Bi3Sb5O4S8 (Imm2) / MACE-MPA-0+D3(BJ) (machine-learned potential) / volume 20.4 Å³/atom
NiFeZr4 (I422), Cu-on-Fe substitution (Cu(Fe)), 1 in every 4 substituted / DFT (r2SCAN) / density of states within about 0.4 eV of the Fermi level 1.113 states/eV per atom
Zr5BN4 (I4/m), neutral missing N atom (v(N)), pure-element reservoirs, 30-atom supercell / DFT (PBEsol) / formation energy 3.36 eV
ordered In0.875Ga0.125Se0.875S0.125 (Pm), neutral interstitial O atom (O(i)), pure-element reservoirs, 32-atom supercell / DFT (LDA) (remark: doubtful: it includes the strain energy of another functional's geometry) / formation energy -2.43 eV